crystal; system; method; remark; thermodynamic threshold energy at 0 K [eV]
SbO2⁺ + F + 2e⁻ channel in electron ionization of gaseous SbO2F; -; PBE0-D3(BJ)//ωB97X-D3(BJ); "not checked against measurements; a ground state's spin is unsure"; 13.49
the gas-phase dissociative electron attachment e⁻ + AlMe2(CH2Ph) → AlMe2 + CH2Ph⁻; -; B2GP-PLYP-D3(BJ)//ωB97X-D3(BJ); not checked against measurements; 2.18
gas-phase ion-pair formation e⁻ + SnHEt3 → SnHEt2⁻ + C2H5⁺ + e⁻; -; B2GP-PLYP-D3(BJ)//ωB97X-D3(BJ); not checked against measurements; 9.17
gas-phase ion-pair formation e⁻ + InCl2(NEt2) → InCl(NEt2)⁺ + Cl⁻ + e⁻; -; B2GP-PLYP-D3(BJ)//ωB97X-D3(BJ); not checked against measurements; 7.03
the gas-phase dissociative ionization e⁻ + Mo(cod)(CO)4 → Mo(cod)(CO)3 + CO⁺ + 2 e⁻; cod: 1,5-cyclooctadiene; B2GP-PLYP-D3(BJ)//ωB97X-D3(BJ); not checked against measurements; 15.67
the gas-phase dissociative ionization e⁻ + S(OH)(OEt) → S(OH)⁺ + OEt + 2 e⁻; -; ωB97M-V//ωB97X-D3(BJ); "not checked against measurements; a structure keeps a stray imaginary mode"; 12.15
the gas-phase ion-pair formation e⁻ + GeH3Cl → GeH2Cl⁺ + H⁻ + e⁻; -; ωB97M-V//ωB97X-D3(BJ); not checked against measurements; 10.66
the gas-phase ion-pair formation e⁻ + AlH3 → AlH2⁺ + H⁻ + e⁻; -; B2GP-PLYP-D3(BJ)//ωB97X-D3(BJ); not checked against measurements; 10.06
the gas-phase dissociative electron attachment e⁻ + WO2(OH)2 → WO(OH)2⁻ + O; -; r2SCAN-D4//ωB97X-D3(BJ); not checked against measurements; 6.52
the gas-phase dissociative ionization e⁻ + Sc(MeCp)2 → Sc(MeCp)⁺ + MeCp + 2 e⁻; -; PBE0-D3(BJ)//ωB97X-D3(BJ); not checked against measurements; 9.69
the gas-phase dissociative electron attachment e⁻ + Hf(OEt) → Hf + OEt⁻; -; ωB97M-V//ωB97X-D3(BJ); "not checked against measurements; an atom's spin-orbit lowering may be too small"; 3.58
gas-phase dissociative electron attachment e⁻ + SnCl(OEt) → SnCl⁻ + OEt; -; ωB97M-V//ωB97X-D3(BJ); "not checked against measurements; a structure keeps a stray imaginary mode"; 2.07
gas-phase dipolar dissociation SiCl3(OCH2CF3) + e⁻ → SiCl3⁻ + OCH2CF3⁺ (rearranged) + e⁻; -; B2GP-PLYP-D3(BJ)//ωB97X-D3(BJ); not checked against measurements; 9.97
gas-phase dissociative ionization e⁻ + GaMe3(AsH3) → GaMe2(AsH3) + CH3⁺ + 2 e⁻; -; r2SCAN-D4//ωB97X-D3(BJ); not checked against measurements; 13.10
gas-phase DEA reaction GeFI2 + e⁻ → GeI2⁻ + F; -; r2SCAN-D4//ωB97X-D3(BJ); not checked against measurements; 1.66
gas-phase dissociative electron attachment e⁻ + (SiMe2OMe)2O → CH3Si(O)(CH3)OCH3 + SiMe2(OMe)⁻; parent molecule: 1,3-dimethoxytetramethyldisiloxane; r2SCAN-D4//ωB97X-D3(BJ); not checked against measurements; 4.94
gas-phase ion-pair formation e⁻ + ReO(NMe2) → Re(NMe2)⁺ + O⁻ + e⁻; -; ωB97M-V//ωB97X-D3(BJ); "not checked against measurements; a ground state's spin is unsure"; 12.23
reaction Ir(OH)3(g) + e⁻ → Ir(OH)2(g) + OH⁻(g); -; PBE0-D3(BJ)//ωB97X-D3(BJ); "not checked against measurements; a ground state's spin is unsure"; 1.66
gas-phase dissociative electron attachment e⁻ + HfPhCl3 → HfCl3 + Ph⁻; -; ωB97M-V//ωB97X-D3(BJ); not checked against measurements; 2.73
gas-phase dissociative ionization e⁻ + Zr(vinyl)4 → Zr(vinyl)3⁺ (rearranged) + C2H3 + 2 e⁻; -; PBE0-D3(BJ)//ωB97X-D3(BJ); not checked against measurements; 8.52
gas-phase DEA reaction C3H6 + e⁻ → CH3CHCH⁻ + H; parent molecule: propene; PBE0-D3(BJ)//ωB97X-D3(BJ); not checked against measurements; 3.99
the gas-phase dissociative electron attachment e⁻ + NiF(dmamp) → NiF⁻ + dmamp; dmamp: 1-dimethylamino-2-methyl-2-propoxo; r2SCAN-D4//ωB97X-D3(BJ); "not checked against measurements; a ground state's spin is unsure"; 3.04
gas-phase dissociative electron attachment e⁻ + ScCl3(SMe2) → ScCl2(SMe2)⁻ + Cl; -; r2SCAN-D4//ωB97X-D3(BJ); "not checked against measurements; a ground state's spin is unsure"; 4.76
gas-phase electron-impact dissociative ionization SnF(OH)2 + e⁻ → F⁺ + Sn(OH)2 + 2e⁻; -; CCSD(T)//ωB97X-D3(BJ); not checked against measurements; 20.18